Simulation summary

When SbSiTe3 (space group R-3) (temperature: 300, carriers: holes, doping: 19) is calculated with phonons at Γ and the response to a field (r2SCAN+D4), the AMSET input static dielectric constant ε$_{0}$ is 32.8 and the effective polar-optical-phonon (POP) energy is 17 meV.
When orthorhombic SnS (space group Pnma) (temperature: 300, carriers: holes, doping: 19) is calculated with phonons at Γ and the response to a field (r2SCAN+rVV10), the AMSET input static dielectric constant ε$_{0}$ is 27.6 and the effective polar-optical-phonon (POP) energy is 32 meV.